Formula	Symmetry	Theory	Result	experiment
orthorhombic bismuth chloride BiCl3	Cmc2_1	r2SCAN+D4	crystal density 4.93 g/cm3	BiCl3 (phase not stated): density 4.75 g/cm³ (298 K)
tetragonal HgP2N4	I-4	r2SCAN+rVV10	mean atomic volume 11.8 Å³ per atom	-